Within DFT (PBEsol), lithium niobate in C2/m (-0.8% uniaxial deformation along [010]) is found to have a longest Li–neighbour distance in the first coordination sphere of 2.084 Å and a mean lateral strain ε_lat of 0.101 %.